At the N12 level, ordered Cd₀.₅Hg₀.₅Se₀.₂₅S₀.₅Te₀.₂₅ [Pm] shows an atomic volume of 28 Å³ per atom. At the DFT (PBEsol) level, ordered Ag₂Sn₀.₇₅Ge₀.₂₅ [P1] shows an atomic volume of 19 Å³ per atom. At the HSE03+SOC level, CoAgSn₂ intermetallic [P3̄m1] shows an atomic volume of 20 Å³ per atom. At the AM05 level, TaMo intermetallic [Cmme] shows an atomic volume of 16 Å³ per atom. According to r²SCAN-L, IrRhZnSn intermetallic [F4̄3m] has an atomic volume of 15 Å³ per atom. According to DFT (LDA), Mn₃RhAs (manganese rhodium arsenide) [P4̄m2] (remark: doubtful: it relaxed to a cell whose proportions differ from the given one's by over 8%) has an atomic volume of 15 Å³ per atom. At the PET-OMAD-S+D3(BJ) (machine-learned potential) level, rock-salt MgSe [Fm-3m] (+1.5% biaxial strain in the (110) plane) shows an atomic volume of 20 Å³ per atom. According to PET-OMat-S+D3(BJ) (machine-learned potential), Cu₂ZnSiSe₂Te₂ [Fmm2] has an atomic volume of 23 Å³ per atom.